{"formula": "C₄Cl₃CoO₄Si", "sg": "#146", "case": "-1.5% uniaxial strain along [11-20]", "xc": "HSE06+D3", "calculated direct band gap [eV]": 5.432, "E_strained − E_unstrained [meV/atom]": 0.119, "uniaxial stress σ (positive in tension) [GPa]": -0.057}
{"formula": "KScSe2", "sg": "P4/mbm", "xc": "DD-r²SCANH", "calculated direct band gap [eV]": 1.929}